r²SCAN+rVV10 gives InTeI [P21/c] an electron mass 4° off the [101] direction of 0.43 m₀, an electron effective mass along [010] of 0.48 m₀ and a conduction-band effective mass along the [10−1] axis of 2.2 m₀. r²SCAN+rVV10 gives the 237Np Mössbauer spectrum of Tl3NpSb2Te6 [C2/m] an isomer shift (IS) at the Np site relative to NpAl2 of 21 mm/s. r2SCAN gives CuSe3O9 [Cc] a formation energy from the elements of -0.6 eV atom⁻¹. r²SCAN+rVV10 predicts that AuSb2H4F16 [P-1] has a formation energy relative to the convex hull of 0.0 meV per atom, a cohesive energy per atom of 3.44 eV atom⁻¹, a mass density of 4.53 g/cm³ and a formation energy with SOC of -2.004 eV atom⁻¹. r2SCAN gives GaNi3B [P63/mmc] (remark: metallic, and in good metals electrons carry most of the heat) a Pugh's ductility index (B/G) of 2.91, a longitudinal sound velocity v_L of 6.00 km/s, a sound velocity v_T (shear mode) of 2.91 km/s, an average sound speed v_avg of 3.27 km/s, a T_D of 447 K and a minimum lattice thermal conductivity κ_min of 1.4 W/(m K). r2SCAN predicts that Pd6Si [Cmcm] (remark: elastically unstable) has an elastic constant C11 of 255 GPa, an elastic constant C12 of 134 GPa, an elastic constant C13 of 140 GPa, an elastic constant C22 of 222 GPa, an elastic constant C23 of 187 GPa and an elastic constant C33 of 211 GPa. r2SCAN gives VTiSe3 [R-3] a V_zz(Ti) of -2.45 ×10²¹ V/m², a η_Q(Ti) of 0.00, an absolute value of eQV_zz/h at the titanium nucleus of 14.6 MHz, a position of the highest-frequency peak in the titanium NQR spectrum of 3.13 MHz, a V_zz(V) of 0.48 ×10²¹ V/m² and a η_Q(V) of 0.00. r2SCAN predicts that Cu3GeSe3S [Cm] has an electron occupation of the 3d subshell per copper atom of 9.7, a DOS-weighted average of E − E_F over occupied Cu 3d states of -2.21 eV, an electron occupation of the 4s subshell per germanium atom of 1.4, a DOS-weighted average of E − E_F over occupied Ge 4s states of -9.89 eV, an electron occupation of the 4p subshell per germanium atom of 2.2 and an electron occupation of the 4p subshell per selenium atom of 4.6.